DFT results

atomic N adsorbed on Ru(0001) precovered with 1.9 (MeCp) per nm², 1.59 nm² cell | optB88-vdW//rev-vdW-DF2 (remark: the same calculation in rev-vdW-DF2 missed its lab check on clean surfaces; the clean surface's cell may differ in width) | ΔE$_{ads}$ relative to the clean surface (positive = weaker adsorption) -0.02 eV
H$_{2}$O adsorbed on a (111) rhodium surface already carrying 1.9 ethylcyclopentadienyl ligands per square nanometer, 1.57 nm² surface supercell | r2SCAN+rVV10//rev-vdW-DF2 (remark: the same calculation in rev-vdW-DF2 missed its lab check on clean surfaces; the slab's lower magnetic state isn't used; the clean surface's cell may differ in width; it binds differently on the clean surface) | ΔE$_{ads}$ relative to the clean surface (positive = weaker adsorption) 0.14 eV